First-principles data

With r²SCAN, we obtain for an In atom (bonded to 5 O; to 6 O without the defect; 2.74 Å from the defect) at an O vacancy holding one H (charge -1; as H on metal; the missing O was bonded to 4 In; nearest metals In at 1.9 Å, In at 2.0 Å, In at 2.5 Å, In at 2.7 Å and Ga at 3.6 Å) in InGaZnO4 (amorphous, low density, 5.53 g/cm³) (remark: such values missed their lab check, which had only other elements; a learned potential made the glass; metals trap two of the electrons, and in HSE06 such forms are almost never as stable as charge +1; includes a lasting rearrangement of the glass) a quadrupole coupling C_Q of ¹¹⁵In of 223 MHz and a field-gradient asymmetry η of 0.58.